Calculated properties

1. Hg<sub>3</sub>Zn<sub>2</sub>S<sub>3</sub>Se<sub>2</sub> [Cm]: Stillinger-Weber (force field) lowest Γ-point phonon frequency excluding acoustic modes (imaginary reported as negative) 51.37 1/cm
2. wurtzite InAs [P6<sub>3</sub>mc]: LDA lowest Γ-point phonon frequency excluding acoustic modes (imaginary reported as negative) 38.55 1/cm
3. BiSb<sub>3</sub>Zr<sub>4</sub>O<sub>14</sub> [R-3m]: MACE-MPA-0+D3(BJ) (machine-learned potential) lowest Γ-point phonon frequency excluding acoustic modes (imaginary reported as negative) -240.3 1/cm
4. 1T-NbTe2 [P-3m1], +3% biaxial strain in the (0001) plane, other dimensions held: vdW-DF-C09 lowest Γ-point phonon frequency excluding acoustic modes (imaginary reported as negative) 106.0 1/cm
5. Na<sub>3</sub>SbAs<sub>2</sub>I<sub>2</sub> [Fmm2]: PET-OMAD-S (machine-learned potential) (remark: doubtful: it relaxed to a cell whose proportions differ from the given one's by over 8%) lowest Γ-point phonon frequency excluding acoustic modes (imaginary reported as negative) -62.67 1/cm
6. L12 NbCo3 [Pm-3m], -1% biaxial strain in the (001) plane: GGA-PBE lowest Γ-point phonon frequency excluding acoustic modes (imaginary reported as negative) 181.0 1/cm
7. HfZrP<sub>2</sub>I<sub>2</sub>, nanosheet: LDA lowest Γ-point phonon frequency excluding acoustic modes (imaginary reported as negative) 34.59 1/cm
8. Si [I-43m]: GGA-PBE lowest Γ-point phonon frequency excluding acoustic modes (imaginary reported as negative) 117.7 1/cm, relative permittivity ε<sub>r</sub> (electronic contribution, averaged over directions) 12.03 [experimental value: Si (diamond, Fd-3m): electronic permittivity = 11.9 (298 K)]
9. TiCoNiSi<sub>3</sub> [R3m]: PET-OMat-S (machine-learned potential) lowest Γ-point phonon frequency excluding acoustic modes (imaginary reported as negative) 141.8 1/cm
10. ZrWC<sub>2</sub> [Pmm2]: GGA-PBE lowest Γ-point phonon frequency excluding acoustic modes (imaginary reported as negative) 115.1 1/cm
11. KBe<sub>2</sub>BO<sub>3</sub>F<sub>2</sub> [R32]: GGA-PBEsol lowest Γ-point phonon frequency excluding acoustic modes (imaginary reported as negative) 77.45 1/cm, relative permittivity ε<sub>r</sub> (electronic contribution, averaged over directions) 2.221, n<sub>avg</sub> (long-wavelength limit, mean over directions) 1.490, extraordinary minus ordinary refractive index -0.092 [experimental value: refractive index = 1.4 (single crystal, at 656.3 nm, along c), size of the birefringence = 0.0848 (single crystal, at 546 nm)]
12. V3AlC2 [P63/mmc]: PET-OMat-S (machine-learned potential) lowest Γ-point phonon frequency excluding acoustic modes (imaginary reported as negative) 84.76 1/cm
13. cubic antiperovskite Ca3GeO [Pm-3m]: GGA-PBEsol (remark: doubtful) lowest Γ-point phonon frequency excluding acoustic modes (imaginary reported as negative) 102.8 1/cm
14. γ-MoC [P-6m2]: PET-OMAD-S (machine-learned potential) lowest Γ-point phonon frequency excluding acoustic modes (imaginary reported as negative) 578.5 1/cm
15. YAlO<sub>3</sub> [C2/m]: MACE-MPA-0+D3(BJ) (machine-learned potential) lowest Γ-point phonon frequency excluding acoustic modes (imaginary reported as negative) -104.1 1/cm
16. InGaZnO<sub>4</sub> [R3m], +2.4% isotropic strain within the (0001) plane: GGA-PBEsol lowest Γ-point phonon frequency excluding acoustic modes (imaginary reported as negative) 88.40 1/cm